According to DFT-r2SCAN, rhombohedral La₂PtAl₆Ge₄ (R3̄m) has a La 5d orbital occupancy per atom of 2.1, a mean energy of the filled lanthanum 5d states measured from the Fermi level of -2.83 eV, a La 4f orbital occupancy per atom of 0.2, a mean energy of the filled lanthanum 4f states measured from the Fermi level of -1.93 eV, a Pt 5d orbital occupancy per atom of 9.0 and a mean energy of the filled platinum 5d states measured from the Fermi level of -4.74 eV.